Calculated properties

crystal, space group, case, functional, remark, highest optical phonon frequency at Γ [cm^-1]
tetragonal Ag2CdI4, "I-42m, tetragonal", "+2.4% (100) biaxial strain, out-of-plane dimension fixed", vdW-DF-cx, without LO-TO splitting, 148
TaNbMoP3, "Cm, monoclinic", -, DFT-PBEsol, without LO-TO splitting, 417
Mg2NiAu4, "I4/mmm, tetragonal", -, DFT-HSE06, without LO-TO splitting, 281
Mg6La4CdAg, "Fmm2, orthorhombic", -, SevenNet-l3i5 (machine-learned potential), without LO-TO splitting, 211
LaYCdZn, "P4mm, tetragonal", -, DFT-PBEsol, without LO-TO splitting, 140
Ca3ZnO, Pm-3m, -, DFT-PBEsol, without LO-TO splitting, 277
Ga2AlAsSb2, "I-4m2, tetragonal", uniaxial strain ε = -1% along [110], PET-OMat-S (machine-learned potential), without LO-TO splitting, 235
Sr2PtH4, "I4/mmm, tetragonal", -, LDA+SOC, without LO-TO splitting, 2004
Mg4ZnO5, Immm, at 6 GPa, DFT-PBEsol, without LO-TO splitting, 632
Sn3GeS2Se6, "P3m1, trigonal", (0001)-plane biaxial strain: -0.8%, r²SCAN+D3(BJ), without LO-TO splitting, 338
CuAlCOCl4, P-1, -, PET-OMat-S+D3(BJ) (machine-learned potential), without LO-TO splitting, 2123
InAlP2, "I-42d, tetragonal", (001)-plane biaxial strain: -1.5%, GFN1-xTB (tight binding), without LO-TO splitting, 417
Ag2CuGaF6, "C2/m, monoclinic", -, PBEsol+D3(BJ), without LO-TO splitting, 572
hexagonal InGaO3, P63/mmc, -, DFT-HSE06, without LO-TO splitting, 680
In2Ga2P3As, "P3m1, trigonal", -, DFT-r2SCAN, without LO-TO splitting, 372
Ca2ZnO2ClBr, I4mm, -, SevenNet-l3i5+D3(BJ) (machine-learned potential), without LO-TO splitting, 610
TaSi3CGe3, Pmm2, -, DFT-HSE06, without LO-TO splitting, 626
L12 NbIr3, -, pressure: 2 GPa, DFT-HSE06, without LO-TO splitting, 183
Rh3Ir, Pm-3m, -, optB86b-vdW, without LO-TO splitting, 227
In4GaAs4Sb, "R3m, rhombohedral", -, DFT-r2SCAN, without LO-TO splitting, 245
WNi3Zn2, "P4/mmm, tetragonal", -, DFT-r2SCAN, without LO-TO splitting, 261
SnSe2, I4/mcm, -, SevenNet-l3i5 (machine-learned potential), without LO-TO splitting, 253
SrIrZn2, "R3m, rhombohedral", (0001)-plane biaxial strain: -1.5%, HSE12s, without LO-TO splitting, 239
Al5AsSb4, "R3m, rhombohedral", uniaxial strain ε = +3% along [1-100], DFT-r2SCAN, without LO-TO splitting, 356
LiSb3O4Cl2, "Amm2, orthorhombic", (100)-plane biaxial strain: +1%, MACE-MPA-0 (machine-learned potential), without LO-TO splitting, 549
LaMo2Sn2C, "P4/mmm, tetragonal", -, DFT-r2SCAN, without LO-TO splitting, 391
PbAl4Sb4S, "R3m, rhombohedral", -, DFT-PBEsol, without LO-TO splitting, 418
Ti2Rh2Co3Ni, "Fmmm, orthorhombic", -, DFT-r2SCAN, without LO-TO splitting, 291
In5Sb3S3, "Pmm2, orthorhombic", in the unit cell of In5Sb3Se3, PET-OMat-S (machine-learned potential), without LO-TO splitting, 338
RhAuAg4, "Pmmm, orthorhombic", -, DFT-HSE06, without LO-TO splitting, 171
In3AlAs4, "Pmm2, orthorhombic", -, MACE-MPA-0 (machine-learned potential), without LO-TO splitting, 330
W5Pt, "Cmmm, orthorhombic", -, DFT-HSE06, without LO-TO splitting, 204